DFT results

crystal; case; method; remark; result
amorphous oxide with a metal composition of In:Ga:Zn = 1:3:2; "Ga atom (bonded to 5 O; 2.65 Å from the defect) at interstitial H (charge -1; as a hydroxyl; nearest metals Zn at 2.2 Å, Ga at 2.5 Å, Ga at 2.7 Å, In at 2.8 Å and Ga at 3.0 Å)"; r²SCAN; "such values missed their lab check; a learned potential made the glass; it may ionize in a larger cell; metals trap two of the electrons, and in HSE06 such forms are almost never as stable as charge +1; includes a lasting rearrangement of the glass"; "quadrupole interaction constant C_Q of the ⁷¹Ga nucleus 22.7 MHz; EFG asymmetry parameter η 0.62"
amorphous form of InGaZnO4; "Ga atom (bonded to 4 O; to 5 O without the defect; 3.01 Å from the defect) at an O vacancy holding one H (charge +1; as H on metal; the missing O was bonded to 1 Ga and 3 Zn; nearest metals Zn at 1.8 Å, Zn at 1.9 Å, Zn at 2.6 Å, Ga at 3.0 Å and In at 3.4 Å)"; r²SCAN; "such values missed their lab check; a learned potential made the glass"; "quadrupole interaction constant C_Q of the ⁷¹Ga nucleus -23.0 MHz; EFG asymmetry parameter η 0.72"
amorphous Ga-Zn oxide (Ga:Zn = 2:1); Ga atom (bonded to 4 O at 1.83 to 1.91 Å), defect-free, quenched sample 1; r2SCAN with semicore states; "such values missed their lab check; a learned potential made the glass"; quadrupole interaction constant C_Q of the ⁷¹Ga nucleus -10.6 MHz
a-Ga-Zn-O (cation ratio Ga:Zn = 5:1); "Ga atom (bonded to 4 O; 3.85 Å from the defect) at an O vacancy holding one H (charge +1; as H on metal; the missing O was bonded to 3 Ga; nearest metals Ga at 1.8 Å, Ga at 2.2 Å, Ga at 2.4 Å, Ga at 3.3 Å and Ga at 3.5 Å)"; r²SCAN; "such values missed their lab check; a learned potential made the glass"; "quadrupole interaction constant C_Q of the ⁷¹Ga nucleus 22.2 MHz; EFG asymmetry parameter η 0.74"
amorphous Ga2O3; "Ga atom (bonded to 4 O; 3.66 Å from the defect) at interstitial H (charge -1; as a hydroxyl; nearest metals Ga at 2.4 Å, Ga at 2.7 Å, Ga at 3.6 Å, Ga at 3.7 Å and Ga at 3.7 Å)"; r²SCAN; "such values missed their lab check; a learned potential made the glass; metals trap two of the electrons, and in HSE06 such forms are almost never as stable as charge +1"; "quadrupole interaction constant C_Q of the ⁷¹Ga nucleus -23.0 MHz; EFG asymmetry parameter η 0.55"
amorphous oxide with a metal composition of In:Ga:Zn = 1:2:1; "Ga atom (bonded to 5 O; to 4 O without the defect; 3.95 Å from the defect) at interstitial H (charge -1; as a hydroxyl; nearest metals Ga at 2.3 Å, In at 2.4 Å, Ga at 2.6 Å, Zn at 2.6 Å and In at 2.6 Å)"; LAK on r2SCAN geometries; "such values missed their lab check; a learned potential made the glass; metals trap two of the electrons, and in HSE06 such forms are almost never as stable as charge +1; includes a lasting rearrangement of the glass"; quadrupole interaction constant C_Q of the ⁷¹Ga nucleus -20.4 MHz
amorphous oxide with a metal composition of In:Ga:Zn = 3:1:2; "Ga atom (bonded to 4 O; 3.51 Å from the defect) at an O vacancy (charge +2; the missing O was bonded to 1 In and 3 Zn; nearest metals Zn at 2.2 Å, In at 2.3 Å, Zn at 2.5 Å, Zn at 2.5 Å and Zn at 3.4 Å)"; HSE06 on r2SCAN geometries; "such values missed their lab check; a learned potential made the glass"; quadrupole interaction constant C_Q of the ⁷¹Ga nucleus 13.0 MHz
amorphous oxide with a metal composition of In:Ga:Zn = 1:1:2; "Ga atom (bonded to 4 O; 3.35 Å from the defect) at an O vacancy holding two H (charge 0; as two H on metals; the missing O was bonded to 2 In and 2 Zn; nearest metals Zn at 1.8 Å, In at 2.2 Å, In at 2.4 Å, Zn at 3.0 Å and Ga at 3.4 Å)"; HSE06 on r2SCAN geometries; "such values missed their lab check; a learned potential made the glass"; quadrupole interaction constant C_Q of the ⁷¹Ga nucleus 16.8 MHz
amorphous oxide with a metal composition of In:Ga:Zn = 2:2:1; "Ga atom (bonded to 5 O; to 4 O without the defect; 2.35 Å from the defect) at interstitial H (charge -1; as a hydroxyl; nearest metals Ga at 2.3 Å, In at 2.5 Å, In at 2.7 Å, In at 2.9 Å and Zn at 3.2 Å)"; r²SCAN; "such values missed their lab check; a learned potential made the glass; metals trap two of the electrons, and in HSE06 such forms are almost never as stable as charge +1"; "quadrupole interaction constant C_Q of the ⁷¹Ga nucleus -19.0 MHz; EFG asymmetry parameter η 0.53"
amorphous oxide with a metal composition of In:Ga:Zn = 4:1:1; Ga atom (bonded to 5 O at 1.85 to 2.30 Å), pristine, quenched model 1; HSE06 on r2SCAN geometries; "such values missed their lab check; a learned potential made the glass; the sign means little, as η is near 1"; quadrupole interaction constant C_Q of the ⁷¹Ga nucleus -18.5 MHz
a-Ga-Zn-O (cation ratio Ga:Zn = 1:2); "Ga atom (bonded to 4 O; 3.09 Å from the defect) at interstitial H (charge +1; as a hydroxyl; nearest metals Zn at 2.5 Å, Zn at 2.7 Å, Zn at 2.8 Å, Ga at 2.8 Å and Ga at 3.1 Å)"; LAK on r2SCAN geometries; "such values missed their lab check; a learned potential made the glass; includes a lasting rearrangement of the glass"; quadrupole interaction constant C_Q of the ⁷¹Ga nucleus -16.4 MHz
amorphous In-Ga-Zn oxide (In:Ga:Zn = 4:2:3); Ga atom (bonded to 4 O at 1.83 to 1.88 Å), defect-free, quenched sample 3; LAK on r2SCAN geometries; "such values missed their lab check; a learned potential made the glass"; quadrupole interaction constant C_Q of the ⁷¹Ga nucleus -12.2 MHz